## Sc5Ga2Si (Fmmm), Nb substituting for Sc (11-fold site), 1 in 20
OFR2 results
remark: doubtful: it includes the strain energy of another functional's geometry
substitution energy: 0.8 eV

## MgNbPd6 (P4/mmm), Ti substituting for Nb, 1 in 4
SevenNet-0 (machine-learned potential) results
substitution energy: -0.8 eV

## SrLaRu2Ge2 (strontium lanthanum ruthenium germanide) (#99), Ga substituting for Ge (Ga_Ge) (site 1 of 2), 1/8 substitution
DFT-r2SCAN results
substitution energy: 0.4 eV

## CuAl2-type AgIn2, Nb substituting for In (Nb_In), 1/16 substitution
DFT-r2SCAN results
substitution energy: 1.6 eV

## intermetallic Ta3W3Mo (#8), Nb substituting for W (Nb_W) (site 1 of 3), 1/12 substitution
r2SCAN+SOC results
remark: doubtful: it includes the strain energy of another functional's geometry
substitution energy: 0.0 eV

## Si5C (P2/m), Sb substituting for Si (site 3 of 5), 1 in 20
vdW-DF2 results
remark: doubtful: it includes the strain energy of another functional's geometry
substitution energy: 1.5 eV

## PtPd3Sb (platinum palladium antimonide) (#12), Ag substituting for Pd (Ag_Pd) (next to 6 Pd, 1 Pt and 5 Sb), 1/18 substitution
DFT-PBEsol results
substitution energy: 0.5 eV

## copper(II) metasilicate (#11), Re substituting for Cu (Re_Cu), 1/6 substitution
optPBE-vdW results
remark: not the ground state; doubtful: it includes the strain energy of another functional's geometry
substitution energy: 2.0 eV

## Rb2KRhF6 (rubidium potassium rhodium fluoride) (#225), Ag substituting for K (Ag_K), 1/4 substitution
r2SCAN+rVV10+SOC results
substitution energy: 3.8 eV

## Ga2S2Te (#109), Sb substituting for Te (Sb_Te), 1/8 substitution
DFT (LDA) results
remark: doubtful: it includes the strain energy of another functional's geometry
substitution energy: 1.3 eV

## ordered Hf0.5Zr0.5SnSe4 (#164), As substituting for Se (As_Se) (site 2 of 4), 1/24 substitution
r2SCAN+D3(BJ) results
remark: doubtful
substitution energy: 1.8 eV

## Hf5Si3 (hafnium silicide) (#193), Ti substituting for Si (Ti_Si), 1/12 substitution
PET-MAD-S 1.6 (machine-learned potential) results
substitution energy: 2.9 eV